Computed values

According to PBEsol0, SiO2 (space group P21/c) (-3% biaxial strain in the (001) plane) has a calculated Eg of 8.3 eV. Experimentally, unstrained SiO2 (phase not stated) has a band gap of 9.0 eV (indirect).
According to DFT-r2SCAN, MnIr2Al3 (space group P4/mmm) (-3.6% equibiaxial strain in (110), other strain components zero) has a magnetic moment of 0.4 μB per atom.
At the r2SCAN+rVV10 level, Ta2Ru4CoNi (space group P4/mmm) (-3% uniaxial strain along [001], other dimensions held) shows a density of states within about 0.2 eV of the Fermi energy of 0.939 states/eV per atom.
At the PET-MAD-S 1.6+D3(BJ) (machine-learned potential) level, Zn2Hg4SSe5 (space group P3m1) shows an elastic stiffness coefficient c44 of 13.90 GPa, a ν_VRH of 0.360, a vL (polycrystal) of 3.257 km s⁻¹, a polycrystalline shear wave velocity of 1.522 km s⁻¹ and a Debye temperature from elastic wave velocities of 171.6 K.